First-principles data

r²SCAN+rVV10 predicts that polar orthorhombic (Pca21) Hf<sub>0.5</sub>Zr<sub>0.5</sub>O<sub>2</sub> with Ti on 6.25% of the cation sites ((111) film at 0% biaxial strain, one quasi-random Hf15Zr15Ti2O64 cell) has a cell volume normalized per cation site of 33.20 Å3, a mean polar displacement of the anions from their fluorite sites of 0.283 Å and an average in-plane stress (positive = tensile, negative = compressive) of -0.2 GPa.
PBE0-D3(BJ) on r²SCAN+rVV10 geometries predicts that the reaction Si-N + H2O → Si-OH + H-N of one molecule with one Si-N bond in amorphous SiBCN with 8 at.% H (Si<sub>28</sub>B<sub>24</sub>N<sub>54</sub>C<sub>8</sub>H<sub>10</sub> model) (at one 1.74 Å bond picked as typical, with the attacked Si bonded to 4 N, and the leaving N to 1 B and 2 Si at angles of 116° and 121° to the bond) (remark: the glass is a bond-switching model; this glass's gap and easiest reactions may be those of defects; the attacked bond doesn't fully break) has a calculated E<sub>LUMO</sub> − E<sub>HOMO</sub> at Γ for the TS cell of 4.16 eV and a calculated Γ-point band gap of the product supercell of 4.18 eV.
DFT-r2SCAN gives rocksalt-structured AlN with 25% of its cation sites taken by Zn and 25% by Si (stress-free, one quasi-random Al24Zn12Si12N48 cell) (remark: not checked against measurements) a cell parameter a of 4.077 Å.
B2GP-PLYP-D3(BJ)//ωB97X-D3(BJ) gives gaseous n-C5H12 (name: pentane) a vertical IE of 11.02 eV and an ionization energy (adiabatic) of 10.03 eV.